Formula, Space group, System, Method, Remark, Result
alpha-cristobalite SiO2 (101) surface carrying 4.9 × 10¹⁴ single silanols/cm², -, "band of the symmetric N-C stretch of CH3 bonded to N (2 modes per cell) at the reacting site after the step O-H* + Mo(NMe2)4 → O-Mo(NMe2)3* + HNMe2, 1.6 nm² cell", rev-vdW-DF2, not checked against measurements; the product may have lower forms, per-cell infrared absorption intensity for light polarized normal to the surface 38 km/mol
hafnium dioxide (HfO2), "Pca2_1, orthorhombic", "N-for-O substitution neighboring a Sr-for-Hf substitution, charge -1, at a 3-fold site of O, C1 symmetry", PBEsol at r2SCAN's lattice, -, length of the defect's N-O bond 1.533 angstrom
BH3 adsorbed on Ir(211) precovered with 12.8 F per nm², -, 1.09 nm² cell, r2SCAN+rVV10//rev-vdW-DF2, "the same calculation in rev-vdW-DF2 missed its lab check on clean surfaces; the layer rearranges into a higher form than its reference, and a lower one may exist; an adsorbed state may be short-lived", change in adsorption energy relative to the clean surface (positive = weaker binding) 0.57 eV